r2SCAN+rVV10 and HSE06 predicts that β-ReCl$_{4}$ has an electronic permittivity of 4.36, an ionic permittivity of 1.30, a refractive index of 2.09, a birefringence of 0.408, a reflectance below the gap of 0.124 and an electronic polarisability of 15.0 Å³ per formula unit.
r2SCAN+SOC predicts that positive charge carriers (holes) in Li$_{5}$TaO$_{5}$ (C2/c) has a highest power factor over relaxation time (300 K) of 24 ×10¹⁰ W/(m K² s), a highest power factor over relaxation time (600 K) of 34 ×10¹⁰ W/(m K² s) and a highest power factor over relaxation time (900 K) of 35 ×10¹⁰ W/(m K² s).
r2SCAN+U and PBEsol+U predicts that PdCrSbO6 (P42nm) (remark: signs depend on the cell's orientation) has a piezoelectric strain coefficient (d15) of -0.3 pC/N, a piezoelectric strain coefficient (d31) of 0.0 pC/N and a piezoelectric strain coefficient (d33) of 0.2 pC/N.
r2SCAN+rVV10 predicts that CaSn$_{2}$O$_{3}$ (Pnma) (300 K) has a frequency below which heat is carried in 100 nm grains (50%) of 47 cm-1 and a frequency below which heat is carried in 100 nm grains (90%) of 238 cm-1.